When tetragonal Ba2H5Rh (space group No. 107) is calculated with r²SCAN, the total magnetic moment per atom is 0.00 μB per atom. When CsV2HS2 (space group P-3m1) is calculated with r2SCAN+rVV10, the total magnetic moment per atom is 0.00 μB per atom. When hexagonal La5Te3 (space group No. 193) is calculated with r2SCAN+rVV10, the total magnetic moment per atom is 0.00 μB per atom. We ran r2SCAN+rVV10 on hexagonal Ba3Bi2Ca3Tl (space group No. 189) and found that its total magnetic moment per atom is 0.11 μB per atom. We ran r²SCAN on orthorhombic LiB3O5 (lithium triborate) (space group No. 20) and found that its total magnetic moment per atom is 0.00 μB per atom. When monoclinic MnI2·2H2O (space group No. 12) is calculated with r2SCAN+rVV10, the total magnetic moment per atom is 0.00 μB per atom. We ran r²SCAN on orthorhombic Nb6SeTi3 (space group No. 63) and found that its total magnetic moment per atom is 0.00 μB per atom. We ran r²SCAN on cubic H3NaPd (space group No. 221) and found that its total magnetic moment per atom is 0.00 μB per atom. When monoclinic CuMgNi3O5 (space group No. 12) is calculated with r2SCAN+rVV10, the total magnetic moment per atom is 0.00 μB per atom. When trigonal Ba3CdNb2O9 (barium cadmium niobate) (space group No. 164) is calculated with r²SCAN, the total magnetic moment per atom is 0.00 μB per atom. When orthorhombic B6CrSrTa (space group No. 44) is calculated with r²SCAN, the total magnetic moment per atom is 0.00 μB per atom. When orthorhombic Al2La3O5Si2 (space group No. 65) is calculated with PBE, the total magnetic moment per atom is 0.00 μB per atom.